V₃Mn₄Ge [#47]
functional: r²SCAN
unscreened free-carrier plasma energy ħω_p: 3.34 eV
minimum unscreened ħω_p over polarizations: 2.75 eV
energy of the lowest plasmon mode: 16.97 eV
solar energy absorption of an opaque layer: 47 %
fraction of daylight transmitted by a 10-nm-thick film: 21 %
spectral width of the hyperbolic regime: 0.00 eV

Mg₄Rh₇Ge₆ [#229]
functional: r²SCAN
unscreened free-carrier plasma energy ħω_p: 3.47 eV
energy of the lowest plasmon mode: 18.17 eV
solar energy absorption of an opaque layer: 45 %
fraction of daylight transmitted by a 10-nm-thick film: 22 %
average interband ε₂ between 800 and 2500 nm: 29

Ba₃Rh₂Ga₄ [#12]
functional: r²SCAN
unscreened free-carrier plasma energy ħω_p: 2.62 eV
minimum unscreened ħω_p over polarizations: 1.88 eV
energy of the lowest plasmon mode: 10.97 eV
localised surface plasmon Q factor (−ε1/ε2) for 633 nm light: 0.09
solar energy absorption of an opaque layer: 45 %
fraction of daylight transmitted by a 10-nm-thick film: 32 %

Sc₃Zn₂Ga [#123]
functional: r²SCAN
unscreened free-carrier plasma energy ħω_p: 3.69 eV
minimum unscreened ħω_p over polarizations: 3.57 eV
energy of the lowest plasmon mode: 13.69 eV
solar energy absorption of an opaque layer: 47 %
fraction of daylight transmitted by a 10-nm-thick film: 24 %
spectral width of the hyperbolic regime: 0.00 eV

V3W3Mo2 [Immm]
functional: r²SCAN
unscreened free-carrier plasma energy ħω_p: 6.74 eV
minimum unscreened ħω_p over polarizations: 5.80 eV
energy of the lowest plasmon mode: 12.19 eV
localised surface plasmon Q factor (−ε1/ε2) for 633 nm light: 0.08
solar energy absorption of an opaque layer: 35 %
fraction of daylight transmitted by a 10-nm-thick film: 17 %

La₈Ir₃PtAu₄ [#166]
functional: r²SCAN
unscreened free-carrier plasma energy ħω_p: 3.44 eV
minimum unscreened ħω_p over polarizations: 3.25 eV
energy of the lowest plasmon mode: 11.18 eV
localised surface plasmon Q factor (−ε1/ε2) for 633 nm light: 0.86
solar energy absorption of an opaque layer: 44 %
fraction of daylight transmitted by a 10-nm-thick film: 45 %

Mg4Ag15Sn [P4/mmm]
functional: r²SCAN
unscreened free-carrier plasma energy ħω_p: 7.24 eV
minimum unscreened ħω_p over polarizations: 6.78 eV
energy of the lowest plasmon mode: 7.48 eV
localised surface plasmon Q factor (−ε1/ε2) for 633 nm light: 3.8
solar energy absorption of an opaque layer: 16 %
fraction of daylight transmitted by a 10-nm-thick film: 49 %

La₁₀Sn₄N₃ [#139]
functional: r²SCAN
unscreened free-carrier plasma energy ħω_p: 2.77 eV
minimum unscreened ħω_p over polarizations: 1.60 eV
energy of the lowest plasmon mode: 11.25 eV
solar energy absorption of an opaque layer: 53 %
fraction of daylight transmitted by a 10-nm-thick film: 33 %
spectral width of the hyperbolic regime: 0.00 eV

Ti₅Al₂Sn [#139]
functional: r²SCAN
unscreened free-carrier plasma energy ħω_p: 2.74 eV
minimum unscreened ħω_p over polarizations: 2.21 eV
energy of the lowest plasmon mode: 16.86 eV
localised surface plasmon Q factor (−ε1/ε2) for 633 nm light: 0.08
solar energy absorption of an opaque layer: 42 %
fraction of daylight transmitted by a 10-nm-thick film: 25 %

La₃Cu₄Ge₄ [#71]
functional: r²SCAN
unscreened free-carrier plasma energy ħω_p: 3.10 eV
minimum unscreened ħω_p over polarizations: 2.45 eV
energy of the lowest plasmon mode: 14.26 eV
solar energy absorption of an opaque layer: 50 %
fraction of daylight transmitted by a 10-nm-thick film: 31 %
spectral width of the hyperbolic regime: 0.00 eV

Hf₂Ni₁₂P₇ [#174]
functional: r²SCAN
unscreened free-carrier plasma energy ħω_p: 1.65 eV
minimum unscreened ħω_p over polarizations: 1.32 eV
energy of the lowest plasmon mode: 21.78 eV
solar energy absorption of an opaque layer: 46 %
fraction of daylight transmitted by a 10-nm-thick film: 31 %
spectral width of the hyperbolic regime: 0.00 eV

NaLuCu₂P₂ [#164]
functional: r²SCAN
unscreened free-carrier plasma energy ħω_p: 2.36 eV
minimum unscreened ħω_p over polarizations: 1.46 eV
energy of the lowest plasmon mode: 0.76 eV
width of the transparency window above the plasmon: 0.61 eV
solar energy absorption of an opaque layer: 62 %
fraction of daylight transmitted by a 10-nm-thick film: 25 %

Mg3Rh2Ag [Cmmm]
functional: r²SCAN
unscreened free-carrier plasma energy ħω_p: 4.84 eV
minimum unscreened ħω_p over polarizations: 4.14 eV
energy of the lowest plasmon mode: 13.92 eV
localised surface plasmon Q factor (−ε1/ε2) for 633 nm light: 0.50
solar energy absorption of an opaque layer: 37 %
fraction of daylight transmitted by a 10-nm-thick film: 30 %

La₂Pt₃Al₄Si₂ [#65]
functional: r²SCAN
unscreened free-carrier plasma energy ħω_p: 4.59 eV
minimum unscreened ħω_p over polarizations: 3.06 eV
energy of the lowest plasmon mode: 14.93 eV
localised surface plasmon Q factor (−ε1/ε2) for 633 nm light: 0.35
solar energy absorption of an opaque layer: 39 %
fraction of daylight transmitted by a 10-nm-thick film: 37 %

La6N3SeS2 [C2/m]
functional: r²SCAN
unscreened free-carrier plasma energy ħω_p: 3.43 eV
minimum unscreened ħω_p over polarizations: 3.06 eV
energy of the lowest plasmon mode: 1.84 eV
width of the transparency window above the plasmon: 0.00 eV
solar energy absorption of an opaque layer: 60 %
fraction of daylight transmitted by a 10-nm-thick film: 88 %

ZrPdCuIn [F-43m]
functional: r²SCAN
unscreened free-carrier plasma energy ħω_p: 3.87 eV
energy of the lowest plasmon mode: 13.29 eV
onset of interband transitions: 0.36 eV
localised surface plasmon Q factor (−ε1/ε2) for 633 nm light: 0.04
solar energy absorption of an opaque layer: 50 %
fraction of daylight transmitted by a 10-nm-thick film: 37 %

Mg₃Rh₃Ge [#166]
functional: r²SCAN
unscreened free-carrier plasma energy ħω_p: 3.71 eV
minimum unscreened ħω_p over polarizations: 3.45 eV
energy of the lowest plasmon mode: 16.98 eV
solar energy absorption of an opaque layer: 43 %
fraction of daylight transmitted by a 10-nm-thick film: 20 %
spectral width of the hyperbolic regime: 0.00 eV

Sr₂Ag₃Al [#8]
functional: r²SCAN
unscreened free-carrier plasma energy ħω_p: 3.04 eV
minimum unscreened ħω_p over polarizations: 2.44 eV
energy of the lowest plasmon mode: 8.50 eV
localised surface plasmon Q factor (−ε1/ε2) for 633 nm light: 0.55
solar energy absorption of an opaque layer: 35 %
fraction of daylight transmitted by a 10-nm-thick film: 32 %

Ho₄CoCd [#216]
functional: r²SCAN
unscreened free-carrier plasma energy ħω_p: 1.71 eV
energy of the lowest plasmon mode: 12.41 eV
localised surface plasmon Q factor (−ε1/ε2) for 633 nm light: 0.01
solar energy absorption of an opaque layer: 41 %
fraction of daylight transmitted by a 10-nm-thick film: 22 %
average interband ε₂ between 800 and 2500 nm: 40

Sr2Pt5Cu5 [Pmmm]
functional: r²SCAN
unscreened free-carrier plasma energy ħω_p: 4.04 eV
minimum unscreened ħω_p over polarizations: 3.63 eV
localised surface plasmon Q factor (−ε1/ε2) for 633 nm light: 0.15
solar energy absorption of an opaque layer: 41 %
fraction of daylight transmitted by a 10-nm-thick film: 21 %
spectral width of the hyperbolic regime: 0.00 eV

VCrB [#62]
functional: r²SCAN
unscreened free-carrier plasma energy ħω_p: 3.39 eV
minimum unscreened ħω_p over polarizations: 2.93 eV
energy of the lowest plasmon mode: 23.70 eV
solar energy absorption of an opaque layer: 41 %
fraction of daylight transmitted by a 10-nm-thick film: 17 %
spectral width of the hyperbolic regime: 0.00 eV

Cu₃Pd₄O₁₂ [#204]
functional: r²SCAN
unscreened free-carrier plasma energy ħω_p: 2.25 eV
energy of the lowest plasmon mode: 7.42 eV
solar energy absorption of an opaque layer: 61 %
fraction of daylight transmitted by a 10-nm-thick film: 37 %
average interband ε₂ between 800 and 2500 nm: 9.3

PtBi3 [P21/m]
functional: r2SCAN+rVV10
unscreened free-carrier plasma energy ħω_p: 5.10 eV
minimum unscreened ħω_p over polarizations: 3.46 eV
energy of the lowest plasmon mode: 14.84 eV
localised surface plasmon Q factor (−ε1/ε2) for 633 nm light: 0.40
solar energy absorption of an opaque layer: 34 %
fraction of daylight transmitted by a 10-nm-thick film: 20 %

Sr₄AgAu₃ [#25]
functional: r²SCAN
unscreened free-carrier plasma energy ħω_p: 4.14 eV
minimum unscreened ħω_p over polarizations: 3.43 eV
energy of the lowest plasmon mode: 7.33 eV
localised surface plasmon Q factor (−ε1/ε2) for 633 nm light: 0.71
solar energy absorption of an opaque layer: 41 %
fraction of daylight transmitted by a 10-nm-thick film: 52 %